Simulation summary

trigonal HgMn3Se3Te [P3m1] by PBEsol (remark: not the ground state) → compression modulus 47 GPa
tetragonal AsIrLa [I4_1md], ε_biax = +2% in the (100) plane by PBEsol → volume per atom 21.9 Å³/atom
cubic NSc by PBEsol → Poisson's ratio (Voigt–Reuss–Hill average) 0.191, longitudinal wave velocity of the polycrystalline aggregate 9.979 km/s, transverse sound velocity vt of the polycrystalline aggregate 6.165 km/s, Debye temperature (elastic) 905.2 K; vs experiment: Debye temperature = 721 K
orthorhombic ordered FrMnBr0.5Cl2.5 [Amm2] by HSE06 (remark: not the ground state) → volume per atom 32.0 Å³/atom